DFT results

Al(CH3CH(CH2)CH3)2Cl adsorbed on Al/Cu-terminated θ-CuAl2(101) by r2SCAN+rVV10//rev-vdW-DF2 (remark: the same calculation in rev-vdW-DF2 missed its lab check) -> E_ad (negative = bound) -1.74 eV, E_form using solid Al and CH4, HCl and H2 gases as references 2.88 eV
MoO2Cl2 adsorbed on bare Ge(111), with adatoms and rest atoms (2×2), coverage 0.60 per nm², intact by RPBE-D3//r2SCAN+rVV10 (remark: the same calculation in r2SCAN+rVV10 missed its lab check; partly dissociated, with a bond stretched by over 18%; a bond of the surface opens) -> energy of adsorption, negative when adsorption is favorable -0.90 eV